Calculated properties

AsMnNi5 (space group P4/mmm)
functional: DFT-r2SCAN
colour CIELAB (L*): 82
colour CIELAB (a*): 2
colour CIELAB (b*): 2
colour CIELAB (C*): 3

IrSc2Si3 (space group Cm)
functional: DFT-r2SCAN
colour CIELAB (L*): 78
colour CIELAB (a*): 3
colour CIELAB (b*): 2
colour CIELAB (C*): 4